Simulation summary

As1 Bi1 Ge2 Se5 (P3m1, No. 156), in the SbGe₂BiSe₅ lattice by rev-vdW-DF2 -> average nearest-neighbor distance ⟨dNN⟩ 2.736 angstrom, average of the 6 shortest interatomic distances from the As site 2.785 angstrom
Ni3Au3Sn2 (R-3m), +1.5% biaxial strain in the (11-20) plane, other dimensions held by GGA-PBEsol -> average nearest-neighbor distance ⟨dNN⟩ 2.600 angstrom, min. Sn–1NN distance 2.510 angstrom, distance from tin to the furthest atom in its first coordination sphere 2.922 angstrom
monoclinic In₂Ge₂O₇, (010)-plane biaxial strain: +3.6%, cell clamped out of plane by GGA-PBE -> average nearest-neighbor distance ⟨dNN⟩ 1.867 angstrom, min. Ge–1NN distance 1.766 angstrom, distance from germanium to the furthest atom in its first coordination sphere 1.813 angstrom
Bi1 Te4 V1 (P2/m, No. 10), (001)-plane biaxial strain: -3.6%, cell clamped out of plane by GGA-PBEsol -> average nearest-neighbor distance ⟨dNN⟩ 2.718 angstrom, min. Te–1NN distance 2.649 angstrom, distance from tellurium to the furthest atom in its first coordination sphere 2.660 angstrom
Ta2Mo2SeTe7 (Pm), +2.25% biaxial strain in the (001) plane, other dimensions held by r²SCAN+rVV10 -> average nearest-neighbor distance ⟨dNN⟩ 2.735 angstrom, min. Te–1NN distance 2.697 angstrom, distance from tellurium to the furthest atom in its first coordination sphere 2.912 angstrom
Hf1 Nb3 O8 (C2/m, No. 12), in the HfV₃O₈ lattice by GGA-PBE -> average nearest-neighbor distance ⟨dNN⟩ 1.969 angstrom, average of the 6 shortest interatomic distances from the Nb site 1.995 angstrom
ordered W₀.₅Mo₀.₅S₀.₇₅Se₁.₂₅ (P3m1, No. 156), (0001)-plane biaxial strain: +1.5%, cell clamped out of plane by PBE+D3(BJ) -> average nearest-neighbor distance ⟨dNN⟩ 2.479 angstrom, min. Mo–1NN distance 2.421 angstrom, distance from molybdenum to the furthest atom in its first coordination sphere 2.536 angstrom
Ru1 Se4 Sn1 (Cmmm, No. 65), in the PbRuSe₄ lattice by GGA-PBE -> average nearest-neighbor distance ⟨dNN⟩ 2.592 angstrom, average of the 6 shortest interatomic distances from the Sn site 2.822 angstrom